Q: What does r2SCAN with HSE06 band edges give for the BAs (001)/Y interface (remark: this method failed a lab check: a barrier's change between two contacts on one III–V crystal; this method failed a lab check: a barrier's change between two nitrides or other such compounds on Si or Ge)?
A: The n-type Schottky barrier height is 1.10 eV and the p-type Schottky barrier height is 0.66 eV.

Q: What does r2SCAN+rVV10 give for NiAl (110) [Pm$\bar{3}$m] on a PbSe (110) [Fm$\bar{3}$m] substrate (remark: this method failed a lab check: work of separation)?
A: The work of separation (WoS) is 1.05 J m⁻².

Task: estimate the r2SCAN+rVV10 result for TiRe (100) [Pm$\bar{3}$m] on a K$_2$PdCl$_4$ (001) [P4/mmm] substrate.
Answer: closest atomic contact across the interface 2.42 Å and interface dipole (ID) 2.09 eV

Task: estimate the r2SCAN+rVV10 result for TiSe$_2$ (0001) [P$\bar{3}$m1] on a PbZrO$_3$ (011) [Pbam] substrate (remark: this method failed a lab check: work of separation).
Answer: work of separation (WoS) 0.28 J m⁻²